{"compound": "Zn3S2Se", "space_group": "Cmc21", "system": "(110) surface, 3.8 Å film", "method": "r²SCAN", "surface energy [J/m²]": 0.4}
{"compound": "W4Mo5 (110) surface", "space_group": "I4/mmm, no. 139", "system": "13.3 Å thick film", "method": "vdW-DF-C09", "remark": "doubtful: it includes the strain energy of another functional's geometry", "surface energy [J/m²]": 3.6}
{"compound": "NiAsO4 (110) surface", "space_group": "I41md, no. 109", "system": "13.2 Å thick film", "method": "r²SCAN+rVV10", "surface energy [J/m²]": 1.1}
{"compound": "GeS2", "space_group": "Fdd2", "system": "(010) surface, 15.0 Å film", "method": "vdW-DF3-opt2", "remark": "doubtful: it includes the strain energy of another functional's geometry", "surface energy [J/m²]": 0.3}
{"compound": "alpha-Ga2O3", "space_group": "R-3c", "system": "(11-20) surface, 5.0 Å film", "method": "r²SCAN+rVV10", "surface energy [J/m²]": 1.9}
{"compound": "HfNbCSn (11-20) surface", "space_group": "P63mc, no. 186", "system": "8.1 Å thick film", "method": "GGA-PBEsol", "surface energy [J/m²]": 2.2}
{"compound": "BaLaTe2", "space_group": "R-3m", "system": "(11-20) surface, 7.0 Å film", "method": "rMS-RPBEl", "remark": "doubtful: it includes the strain energy of another functional's geometry", "surface energy [J/m²]": 0.5}
{"compound": "InAl4P2As3", "space_group": "Cm", "system": "(010) surface, 6.0 Å film", "method": "PET-OMat-S (machine-learned potential)", "surface energy [J/m²]": 0.7}